Crystal; Space group; Case; Theory; Bulk modulus [GPa]
Sr2Nb2O7; Cmc21; -; r²SCAN; 110
triclinic Ca4N4Zr; P-1; -; r²SCAN+rVV10; 95
triclinic Ca4InRh; P-1; spin-unpolarized; r²SCAN; 30
orthorhombic Ni2Re; Immm; -; r²SCAN; 298
rhombohedral Ac2SeTe; R-3m; -; r²SCAN+rVV10; 62
orthorhombic AgGaMg2S4; Pmn21; -; r²SCAN; 63
δ-Sb2Te; -; -; r²SCAN+D4; 33
triclinic Ba3Mo4O16Sr; P1; -; r²SCAN+U; 65
Li2ZrCl6; P-31m; -; r²SCAN; 31
BaZrN2; P4/nmm; -; r²SCAN; 108
orthorhombic GeScTe4; Cmc21; -; r²SCAN+D4; 23
cubic AcAs; Fm-3m; -; r²SCAN+rVV10; 66